First-principles data

amorphous InGaZnO4 of low density (5.53 g/cm³), Zn atom (bonded to 4 O; 3.63 Å from the defect) at interstitial H (charge +1; as a hydroxyl; nearest metals Ga at 2.4 Å, In at 2.7 Å, Ga at 2.8 Å, Zn at 2.9 Å and In at 3.5 Å); r2SCAN meta-GGA (remark: not checked against measurements; a learned potential made the glass; without the cell's charged background, about 0.2 eV higher per unit of positive charge; with the core hole its sign may differ); ΔEB(Zn 1s, initial state) with respect to the pristine-film Zn average: -0.07 eV; defect-induced initial-state shift in the Zn 1s binding energy of the same atom: -0.21 eV